crystal, space group, system, theory, remark, result
α-quartz SiO2, P3221, "As-on-Si substitution neighboring a P-on-Si substitution, charge +1, spin 1/2, about C1 symmetry, nucleus: O with 1 Si at 1.65 Å and 1 As at 1.72 Å, 1.72 Å from the atom with the most spin", HSE06 hybrid DFT, this charge is never the stable one, a_iso(¹⁷O) -48.5 MHz; anisotropic ¹⁷O hyperfine coupling constant b (A∥ = a + 2b) -9.12 MHz; ¹⁷O quadrupole coupling constant -8.28 MHz; η_EFG 0.22; net spin within the atom's Voronoi cell 0.048 electrons; s-projected spin magnetization within the atom's PAW sphere 0.006 electrons
m-HfO2, -, "N in an interstitial position neighboring N in an interstitial position, charge -1, spin 1/2, about Ci symmetry, nucleus: O with 4 Hf at 2.15 to 2.26 Å, 4.54 Å from the atom with the most spin, mean of 2 alike", r²SCAN on HSE06 geometries, in a test radical the isotropic part was over 25% off the all-electron value, a_iso(¹⁷O) -2.88 MHz; anisotropic ¹⁷O hyperfine coupling constant b (A∥ = a + 2b) -0.57 MHz
monoclinic ZrO2, -, "Ti-on-Zr substitution, charge +1, spin 1/2, about C1 symmetry, nucleus: O with 3 Zr at 2.05 to 2.14 Å, 2.74 Å from the atom with the most spin", DD-PBE0 on HSE06 geometries, "a lower, rearranged state exists", a_iso(¹⁷O) -2.20 MHz; anisotropic ¹⁷O hyperfine coupling constant b (A∥ = a + 2b) -4.00 MHz; ¹⁷O quadrupole coupling constant -0.55 MHz; net spin within the atom's Voronoi cell 0.021 electrons
cubic In2O3, -, "Ni-on-In substitution, charge 0, spin 1/2, on the In site with 6 O at a mean 2.18 Å, about Ci symmetry, nucleus: O with 3 In at 2.11 to 2.17 Å and 1 Ni at 2.18 Å, 2.18 Å from the atom with the most spin, mean of 2 alike", PBEsol on HSE06 geometries, -, a_iso(¹⁷O) -55.5 MHz; anisotropic ¹⁷O hyperfine coupling constant b (A∥ = a + 2b) -15.5 MHz; ¹⁷O quadrupole coupling constant 1.43 MHz; net spin within the atom's Voronoi cell 0.102 electrons
beta-Ga2O3, C2/m, "Al on Ga's site next to interstitial O, charge +1, spin 1/2, on the Ga site with 6 O at a mean 2.00 Å, about C1 symmetry, nucleus: O with 3 Ga at 1.79 to 1.92 Å, 3.55 Å from the atom with the most spin", DD-PBE0 on HSE06 geometries, -, a_iso(¹⁷O) -2.45 MHz; anisotropic ¹⁷O hyperfine coupling constant b (A∥ = a + 2b) -2.50 MHz; ¹⁷O quadrupole coupling constant 6.78 MHz; net spin within the atom's Voronoi cell 0.012 electrons
anatase (TiO2), -, "Al-on-Ti substitution, charge 0, spin 1/2, about Cs symmetry, nucleus: O with 2 Ti at 1.88 to 2.00 Å and 1 Al at 1.89 Å, 2.65 Å from the atom with the most spin, mean of 2 alike", DD-PBE0 on HSE06 geometries, "a lower, rearranged state exists", a_iso(¹⁷O) -8.26 MHz; anisotropic ¹⁷O hyperfine coupling constant b (A∥ = a + 2b) -7.24 MHz; ¹⁷O quadrupole coupling constant -1.16 MHz; net spin within the atom's Voronoi cell 0.042 electrons
monoclinic ZnGaInO4, P2/m, "Ag-on-Ga substitution, Ga and Zn ordered in rows, charge +1, spin 1/2, about Cs symmetry, nucleus: O with 1 Ag at 1.97 Å and 3 In at 2.23 to 2.37 Å, 3.09 Å from the atom with the most spin", HSE06 hybrid DFT, -, a_iso(¹⁷O) -3.37 MHz; anisotropic ¹⁷O hyperfine coupling constant b (A∥ = a + 2b) -5.28 MHz; ¹⁷O quadrupole coupling constant -8.04 MHz; η_EFG 0.02; net spin within the atom's Voronoi cell 0.003 electrons; l = 1 component of the spin population in the atom's PAW sphere 0.005 electrons
rutile SnO2, P42/mnm, "F-on-O substitution neighboring a vacant Sn site, charge -2, spin 1/2, about C1 symmetry, nucleus: O with 3 Sn at 2.07 to 2.08 Å, 2.63 Å from the atom with the most spin", HSE06 hybrid DFT, -, a_iso(¹⁷O) -12.8 MHz; anisotropic ¹⁷O hyperfine coupling constant b (A∥ = a + 2b) -11.4 MHz; ¹⁷O quadrupole coupling constant 5.84 MHz; η_EFG 0.12; net spin within the atom's Voronoi cell 0.061 electrons; s-projected spin magnetization within the atom's PAW sphere 0.002 electrons
alpha-Al2O3, R-3c, "Si-on-Al substitution neighboring a vacant Al site, charge +1, spin 3/2, about C3 symmetry, nucleus: O with 4 Al at 1.85 to 2.03 Å, 2.74 Å from the atom with the most spin, mean of 3 alike", DD-PBE0 on HSE06 geometries, the ground state is unsure, a_iso(¹⁷O) -0.95 MHz; anisotropic ¹⁷O hyperfine coupling constant b (A∥ = a + 2b) -1.06 MHz; ¹⁷O quadrupole coupling constant 1.93 MHz; net spin within the atom's Voronoi cell 0.017 electrons
tetragonal HfSiO4, I41/amd, "vacant O site neighboring H in an interstitial position, charge 0, spin 1/2, about Cs symmetry, nucleus: O with 1 Si at 1.62 Å and 2 Hf at 2.10 to 2.24 Å, 4.41 Å from the atom with the most spin, mean of 2 alike", HSE06 hybrid DFT, this charge is never the stable one, a_iso(¹⁷O) -22.1 MHz; anisotropic ¹⁷O hyperfine coupling constant b (A∥ = a + 2b) -2.50 MHz; ¹⁷O quadrupole coupling constant 2.62 MHz; η_EFG 0.83; net spin within the atom's Voronoi cell 0.017 electrons; s-projected spin magnetization within the atom's PAW sphere 0.002 electrons
HfZrO4, Pc, "vacancy of O next to interstitial H, polar orthorhombic phase, Hf and Zr in alternate (001) planes, charge -2, spin 1/2, on the O site with 1 Hf and 2 Zr at a mean 2.11 Å, about C1 symmetry, nucleus: O with 1 Hf at 2.09 Å and 2 Zr at 2.10 to 2.13 Å, 3.59 Å from the atom with the most spin", PBEsol on HSE06 geometries, -, a_iso(¹⁷O) -3.89 MHz; anisotropic ¹⁷O hyperfine coupling constant b (A∥ = a + 2b) -3.55 MHz; ¹⁷O quadrupole coupling constant 1.46 MHz; net spin within the atom's Voronoi cell 0.041 electrons
rock-salt MgO, -, "vacant Mg site neighboring a vacant O site, charge -1, spin 1/2, about C4v symmetry, nucleus: O with 6 Mg at 2.09 to 2.12 Å, 3.59 Å from the atom with the most spin, mean of 4 alike", r²SCAN on HSE06 geometries, in a test radical the isotropic part was over 25% off the all-electron value, a_iso(¹⁷O) -1.15 MHz; anisotropic ¹⁷O hyperfine coupling constant b (A∥ = a + 2b) -0.12 MHz